1. zirconium(IV) selenide (P63mc, #186), holes: r²SCAN + spin-orbit coupling (remark: The undoped crystal's own electrons and holes change the coefficient by 10 μV/K or more up to 10¹⁸ per cm³ at 600 K and up to 10¹⁹ at 900 K, and the second set's often at heavier doping and lower temperature too. Those values hang on the gap, and on giving electrons and holes the same relaxation time. r2SCAN usually makes a gap too narrow. HSE06 gives these bands a gap of 0.92 eV) Seebeck coefficient at 900 K and a carrier concentration of 1e+18 cm⁻³ 20 μV K⁻¹
2. SrLa4ON4 (I4/m), holes: HSE06 + spin-orbit coupling Seebeck coefficient at 900 K and a carrier concentration of 1e+18 cm⁻³ 752 μV K⁻¹, Seebeck coefficient at 900 K and a carrier concentration of 1e+19 cm⁻³ 574 μV K⁻¹, Seebeck coefficient at 900 K and a carrier concentration of 1e+20 cm⁻³ 377 μV K⁻¹, Seebeck coefficient at 900 K and a carrier concentration of 1e+21 cm⁻³ 191 μV K⁻¹
3. Ba-Ca-Mg-Bi compound BaCaMgBi2 (Cmc21, #36), holes: HSE06 + spin-orbit coupling Seebeck coefficient at 900 K and a carrier concentration of 1e+18 cm⁻³ 0 μV K⁻¹
4. calcium bismuth selenide (CaBi2Se4) (R-3m, #166), holes: r²SCAN + spin-orbit coupling (remark: The undoped crystal's own electrons and holes change the coefficient by 10 μV/K or more up to 10¹⁸ per cm³ at 600 K and up to 10¹⁹ at 900 K, and the second set's often at heavier doping and lower temperature too. Those values, of which some even have their sign reversed, hang on the gap, and on giving electrons and holes the same relaxation time. r2SCAN usually makes a gap too narrow. HSE06 gives these bands a gap of 0.58 eV) Seebeck coefficient at 900 K and a carrier concentration of 1e+18 cm⁻³ -75 μV K⁻¹, Seebeck coefficient at 900 K and a carrier concentration of 1e+21 cm⁻³ 94 μV K⁻¹